DFT results

Cu in place of one Si atom 2.1 Å below the Sc-terminated ScSi(010) surface, axes c < a < b by BEEF-vdW on rescaled rev-vdW-DF2 geometries (remark: the same calculation in rev-vdW-DF2 missed its lab check on pure metals; run without spin, though it may be magnetic) => E_sub (Cu replacing Si, solid Cu and Si as references) 1.08 eV
free-standing (001) slab of monoclinic (P21/c) HfO2 with 6 cation layers, 1×2 lateral cell, bare surfaces by r2SCAN+rVV10 (remark: not checked against measurements) => mean cation Bader charge QB in cation layer 1 from the surface, averaged over the upper and lower faces 2.58 e, mean cation Bader charge QB in cation layer 2 from the surface, averaged over the upper and lower faces 2.65 e, mean cation Bader charge QB in cation layer 3 from the surface, averaged over the upper and lower faces 2.65 e
the reaction W((CH3)3CN)(N(CH3)2)2* → W((CH3)3CN)(N(CH3)2)* + N(CH3)2* on Si-terminated tetragonal WSi2(112) by harmonic transition-state theory on r2SCAN+rVV10//rev-vdW-DF2 (remark: the same calculation in rev-vdW-DF2 missed its lab check on barriers; the barrier may be too low, as DFT didn't follow the whole path) => log10(kf/s⁻¹) at 200 °C 11.3, log10(kf/s⁻¹) at 300 °C 11.6, log10(kf/s⁻¹) at 400 °C 11.8, log10 of the reverse reaction rate per site in s⁻¹ at unit coverages and 300 °C 4.3
a-In–Ga–Zn–O with cation ratio In:Ga:Zn = 1:1:4, Zn atom (with a share of the trapped electrons; neighbours O at 1.98, 2.00 and 2.02 Å; nearest metal Zn at 2.52 Å; 1.86 Å from the defect) at an O vacancy (charge 0; the missing O was bonded to 4 Zn; nearest metals Zn at 1.5 Å, Zn at 1.8 Å, Zn at 1.9 Å, Zn at 3.2 Å and Zn at 3.3 Å) by LAK on r2SCAN geometries (remark: such values missed their lab check; a learned potential made the glass) => ⁶⁷Zn NMR quadrupolar coupling parameter C_Q -8.5 MHz, EFG asymmetry parameter η 0.20
MoCl5 adsorbed on Ru(0001), with a full layer of H in fcc hollows, coverage 0.99 per nm², intact by r2SCAN+rVV10 (remark: not checked against measurements) => E_slab+ads − E_slab − E_ads,free -0.84 eV
CoSi2 (amorphous), rapidly cooled from the melt, vibrations excluded by LDA + Kubo-Greenwood on PBEsol geometries (remark: the same calculation in r2SCAN missed its lab check on glasses; the true value may be far higher, owing to localization; such Si-rich glasses come out far too low; not fully relaxed; a learned potential made the glass) => ρ_res 283 μΩ·cm
Al adatom on Al/Sc-terminated C15 Al2Sc(110), bulk-terminated, minimum-surface-energy termination by r2SCAN meta-GGA (remark: this method missed its lab check on pure metals' adatoms; uses lower magnetic states in which it wasn't relaxed; this ideal face wouldn't be stable in equilibrium) => Em (∥ [-110]) 1.78 eV
gas-phase ion-pair formation e⁻ + TiCl(OMe) → TiCl⁺ + OCH3⁻ + e⁻ by CCSD(T)//ωB97X-D3(BJ) (remark: not checked against measurements) => 0 K thermochemical threshold energy 10.57 eV
OH-terminated α-cristobalite SiO2(101) bearing 4.9 single Si–OH groups per square nanometer, adsorbed product of the step O-Hf(C5H5)(NMe2)2* + H2O2 → O-Hf(C5H5)(NMe2)(OOH)* + HNMe2 (earlier: HfCp(NMe2)3 binds at O-H and loses NMe2 as HNMe2), surface concentration Γ = 0.61 nm⁻² by r2SCAN on r2SCAN+rVV10 geometries (remark: the product may have lower forms) => adsorbate-induced vacuum level shift relative to the adsorbate-free surface -0.24 eV
gas-phase reaction SiCl2(CH3)2 → SiCl2(CH2)(CH3) + H by a collision-limit estimate on ωB97M-V//PBE0-D3(BJ) with Lindemann falloff (remark: not checked against measurements) => log10 of the upper-bound first-order rate constant (s⁻¹) at 300 °C under 100 Pa of N2 -21.3
complex formation step NH3 + [Y(H2O)8]³⁺ ⇌ [Y(NH3)(H2O)7]³⁺ + H2O in aqueous medium by ωB97M-V/SMD//B3LYP-D4 with no outer waters (remark: this method missed its lab check; the method's mean absolute error on like measurements is 8.1 log units) => log K for binding at 25 °C 1.5, ΔG°_rxn(25 °C) -8.5 kJ mol⁻¹
a-In–Ga–Zn–O with cation ratio In:Ga:Zn = 2:1:1, O atom (bonded to 1 In, 1 Ga and 1 Zn; 3.44 Å from the defect) at an O vacancy holding two H (charge +2; as one H on metal and a hydroxyl; the missing O was bonded to 2 Ga and 1 Zn; nearest metals Ga at 1.8 Å, Ga at 1.9 Å, Zn at 2.1 Å, Ga at 2.5 Å and Ga at 3.7 Å) by r2SCAN meta-GGA (remark: not checked against measurements; a learned potential made the glass; without the cell's charged background, about 0.2 eV higher per unit of positive charge; with the core hole its sign may differ) => initial-state O 1s binding energy relative to the average for oxygen in the defect-free film -0.07 eV, initial-state ΔBE(O 1s) vs. the same atom without the defect 0.24 eV